Calculated properties

According to DFT (r2SCAN), Sc$_{2}$ZrRu$_{3}$ [P$\bar{3}$m1, no. 164] has an interband contribution to ε$_{2}$ at 0.5 eV of 24, an interband contribution to ε$_{2}$ at 0.75 eV of 15, an interband contribution to ε$_{2}$ at 1 eV of 5.3, an interband contribution to ε$_{2}$ at 1.25 eV of 4.5, an interband contribution to ε$_{2}$ at 1.5 eV of 9.9 and an interband contribution to ε$_{2}$ at 2 eV of 17.
At the DFT (r2SCAN) level, Na$_{2}$SrPuS$_{4}$ [P2/m, no. 10] shows a hole effective mass along [010] of 0.79 m_0, an effective hole mass 6° away from the [10$\bar{1}$] direction of 2.8 m_0 and an effective hole mass 4° away from the [101] direction of 6.1 m_0.
At the DFT (r2SCAN) level, Y6MgFe2 [Immm] shows a closest Fe–Fe contact distance of 2.23 Å, a d$_{NN}$(Y–Fe) of 2.88 Å and a d$_{NN}$(Y–Mg) of 3.13 Å.
According to r2SCAN+rVV10, RbAcMnSe$_{3}$ [P2$_{1}$/m, no. 11] has a net magnetic moment μ of 0.0 Bohr magnetons per atom.
According to DFT (r2SCAN), V$_{2}$WSi$_{6}$ [C222, no. 21] has a plasma frequency ω$_{p}$ of 2.30 eV, a root-mean-square Fermi velocity of 2.72 ×10⁵ m/s, a ρλ of 30.2 ×10⁻¹⁶ Ω m², a lowest Drude plasma frequency of 1.76 eV, a max. plasma freq. of 3.11 eV and a ρ$_{0λ}$ along the best axis of 19.6 ×10⁻¹⁶ Ω m².
At the DFT (r2SCAN) level, MgRhAl11 [C2/m] shows an unscreened Drude plasma frequency ħω_p of 5.91 eV, a minimum Drude plasma frequency over polarization directions of 4.98 eV, a ħω of the lowest plasmon of 16.00 eV, a quasi-static Q$_{LSPR}$ (−ε$_{1}$/ε$_{2}$) at 633 nm of 0.84, a percentage of solar radiation absorbed by an opaque slab of 20 % and a visible transmittance T$_{vis}$ at a film thickness of 10 nm of 11 %.
According to r2SCAN+rVV10, Sr$_{3}$AsP$_{2}$ [P$\bar{6}$2m, no. 189] has a volume of 29 Å3/atom.
According to DFT (r2SCAN), Nb$_{4}$NiSi [P4/mcc, no. 124] has an interband contribution to ε$_{2}$ at 3 eV of 18 and an interband contribution to ε$_{2}$ at 5 eV of 10.
At the r2SCAN+U level, Ba2Cu2Cm2Ti2O11 [P4/mmm] shows an energy above hull (E$_{hull}$) of 11 meV/atom, a calculated density of 8.03 g/cm³, a net magnetisation of 0.00 μB per formula unit and an E$_{form}$ (SOC) of -2.892 eV/atom.
At the r2SCAN+U level, CdMnPuO$_{6}$ [P$\bar{3}$1c, no. 163] shows a formation enthalpy of -2.0 eV/atom.
At the DFT (r2SCAN) level, Fe$_{2}$P$_{3}$S [Pm, no. 6] shows a Fermi-level density of states of 0.18 per eV per atom.
At the hybrid DFT (HSE06) level, Tl$_{2}$PbPuSe$_{4}$ [P2/m, no. 10] shows a theoretical minimum direct band gap of 0.12 eV.
According to DFT (r2SCAN), Pt$_{6}$AlGe [P4/mmm, no. 123] has a mean net atomic charge of Pt from Bader analysis of -0.50 e, a mean net atomic charge of Al from Bader analysis of 2.19 e and a mean net atomic charge of Ge from Bader analysis of 0.80 e.
At the DFT (r2SCAN) level, TiNb6Au [Amm2] shows a plasma frequency ω$_{p}$ of 5.20 eV, a root-mean-square Fermi velocity of 4.93 ×10⁵ m/s, a ρλ of 9.39 ×10⁻¹⁶ Ω m², a lowest Drude plasma frequency of 5.10 eV, a max. plasma freq. of 5.25 eV and a ρ$_{0λ}$ along the best axis of 8.91 ×10⁻¹⁶ Ω m².
According to r2SCAN shifted to the HSE06 gap with spin–orbit coupling, Bi5CuS8 [F-43m] has a static refractive index n(0) of 3.53, an electronic contribution to the dielectric constant of 12.4, a real refractive index (589 nm) of 3.98, a photon energy at which the direct absorption coefficient reaches 1 μm⁻¹ of 1.60 eV, a theoretical offset of the absorption onset above the band gap of 0.19 eV and a photon energy at which the direct absorption coefficient reaches 10 μm⁻¹ of 1.66 eV.
According to DFT (r2SCAN), KLa(CO$_{3}$)$_{2}$ [C2/c, no. 15] has an energy above hull (E$_{hull}$) of 0.0 meV/atom, a cohesion energy of 6.02 eV/atom and a calculated density of 3.44 g/cm³.